Formula  Space group  System  Method  Result
Ta1 Te2  -  two-dimensional (2D) nanosheet  DFT (PBE)  softest optical mode frequency at q = 0 (negative if unstable) 104.3 cm^-1
P2 Sr1 Zn2  P-3m1  +4.5% shear strain between [11-20] and [0001]  DFT (PBE)  directionally averaged hole effective mass (harmonic mean) 0.238 m_e